Calculated properties

crystal  symmetry  method  minimum optical phonon frequency ω_min at the Γ point (imaginary modes negative) [cm⁻¹]
intermetallic LaPt2Pb2  P4/nmm, #129  PET-OMAD-S (machine-learned potential)  -52.03
intermetallic CuCo4  I4/m, #87  PET-OMat-S (machine-learned potential)  179.7